otherwise uncovered (001) face of silicon in its 2×1 reconstruction, loss peak (mostly the Ge-H stretch of GeH bonded to three Si; the lower in wavenumber of 2 such) in the infrared difference spectrum (after less before, reacting groups only, field normal to the surface, 20 cm-1 line width) of the step H* + H* → H2(g) (at neighbouring atoms of two dimers in one row (Ge-H and Ge-H)), simulation cell of 2.4 nm² by r2SCAN+rVV10 (remark: the product may have lower forms) => harmonic frequency 2059 1/cm